First-principles data

formula & symmetry & theory & result \\
\hline
La$_4$BiTe$_3$ & I4/mmm, no. 139 & a learned potential, quasi-harmonic to first order, on a structure that the potential relaxed and DFT didn't & orientationally averaged coefficient of linear thermal expansion α at 300 K from a machine-learned interatomic potential 11.1 ×10⁻⁶ K⁻¹; average linear CTE (300–1000 K, MLIP) 11.3 ×10⁻⁶ K⁻¹; thermodynamic Grüneisen parameter at 300 K computed with a machine-learned interatomic potential 1.68; (∂P/∂T)_V at 300 K from a machine-learned interatomic potential 2.03 MPa/K; linear thermal expansion coefficient along the a axis at 300 K from a machine-learning potential 11.3 ×10⁻⁶ K⁻¹; linear thermal expansion coefficient along the b axis at 300 K from a machine-learned potential 11.3 ×10⁻⁶ K⁻¹ \\
TiRh$_2$Cu & P4/mmm, no. 123 & a learned potential, quasi-harmonic to first order, on a structure that the potential relaxed and DFT didn't & orientationally averaged coefficient of linear thermal expansion α at 300 K from a machine-learned interatomic potential 9.5 ×10⁻⁶ K⁻¹; average linear CTE (300–1000 K, MLIP) 10.0 ×10⁻⁶ K⁻¹; thermodynamic Grüneisen parameter at 300 K computed with a machine-learned interatomic potential 2.09; (∂P/∂T)_V at 300 K from a machine-learned interatomic potential 6.05 MPa/K; linear thermal expansion coefficient along the a axis at 300 K from a machine-learning potential 14.0 ×10⁻⁶ K⁻¹; linear thermal expansion coefficient along the b axis at 300 K from a machine-learned potential 14.0 ×10⁻⁶ K⁻¹ \\
SrCoGe$_3$ & I4mm, no. 107 & a learned potential, quasi-harmonic to first order, on a structure that the potential relaxed and DFT didn't & orientationally averaged coefficient of linear thermal expansion α at 300 K from a machine-learned interatomic potential 14.1 ×10⁻⁶ K⁻¹; average linear CTE (300–1000 K, MLIP) 14.6 ×10⁻⁶ K⁻¹; thermodynamic Grüneisen parameter at 300 K computed with a machine-learned interatomic potential 1.68; (∂P/∂T)_V at 300 K from a machine-learned interatomic potential 3.51 MPa/K; linear thermal expansion coefficient along the a axis at 300 K from a machine-learning potential 16.1 ×10⁻⁶ K⁻¹; linear thermal expansion coefficient along the b axis at 300 K from a machine-learned potential 16.1 ×10⁻⁶ K⁻¹ \\
Zr2TiN2 & C2/m & a learned potential, quasi-harmonic to first order, on a structure that the potential relaxed and DFT didn't & orientationally averaged coefficient of linear thermal expansion α at 300 K from a machine-learned interatomic potential 5.5 ×10⁻⁶ K⁻¹; average linear CTE (300–1000 K, MLIP) 6.5 ×10⁻⁶ K⁻¹; thermodynamic Grüneisen parameter at 300 K computed with a machine-learned interatomic potential 1.39; (∂P/∂T)_V at 300 K from a machine-learned interatomic potential 3.36 MPa/K \\